First-principles data

At the HSEsol level, the (110) surface of HfCoNiIn (F-43m) (4.4 Å film) (remark: doubtful) shows a work function of 4.28 eV.
According to rVV10, a sheet of MnSbTe (P3m1) (3 layers) (remark: doubtful) has a work function of 4.89 eV.
At the r2SCAN meta-GGA level, a (10-10) slab of Sc6ZnTe2 (P-62m) (13.3 Å thick film) shows a work function of 3.46 eV.
According to DFT (PBEsol), a (100) slab of FeCo4Ni8 (C2/m) (3.9 Å thick film) has a work function of 4.52 eV.